{"compound": "Re(0001) on a ZnO(101̄0) (wurtzite structure) substrate", "method": "r2SCAN+rVV10 with HSE06 band edges", "n-type Schottky barrier [eV]": -0.0396}
{"compound": "film of HoRh(110) on ZnF₂(110)", "method": "r2SCAN+rVV10 with HSE06 band edges", "remark": "this method failed a lab check: a barrier's change between two metals on one substrate; 4f levels left out", "n-type Schottky barrier [eV]": 0.928, "p-type Schottky barrier [eV]": 5.23}
{"compound": "NaF(100) on a MgS(100) substrate", "method": "r2SCAN+rVV10 with HSE06 band edges", "VBM of NaF relative to MgS [eV]": -4.54, "CBM of NaF relative to MgS [eV]": 0.457}
{"compound": "KN₂Pa", "space_group": "R3̄m", "system": "partner: Mg(0001)", "method": "DFT-r2SCAN", "r²SCAN adhesion energy per unit area on magnesium (0001) [J/m2]": 0.32, "r2SCAN wetting ratio with Mg(0001)": 0.26, "r²SCAN-calculated excess energy per unit area of the interface with Mg(0001) [J/m2]": 0.97}